Computed values

Within r2SCAN+rVV10, MgSbSe2Br (space group No. 12) is found to have a formation energy of -0.95 eV per atom.
Cu2AsSeS2 (space group No. 36) was studied in r²SCAN, where its formation energy equals -0.20 eV per atom.
NaBaY(BO3)2 (space group No. 148) was studied in r²SCAN, where its formation energy equals -3.02 eV per atom.
SrPd2CuGa4 (space group No. 166) was studied in r²SCAN, where its formation energy equals -0.48 eV per atom.